DFT results

HSE06 ΔSCF on r2SCAN+rVV10 geometries gives a surface Zr atom (bonded to 6 O, and to Cl of the adsorbate; 1.2 Å below the adsorbate-free surface's top heavy atom) beside reacted SiH2Cl2 (split into SiH2 (on O) and 2 × Cl (on Zr)) on hydroxyl-covered monoclinic ZrO2(-111) with a bridging OH density of 4.5 × 10¹⁴ cm⁻² (coverage 0.75 per nm²) (remark: its lab check passed, but had no case like this; its calibration, in a metal, may not carry over; other products may be lower; less sure for a transition metal in a compound) a core-level Zr 3d5/2 binding energy (from the vacuum level of the adsorbate-free surface, calibrated to one measured line) of 186.32 eV.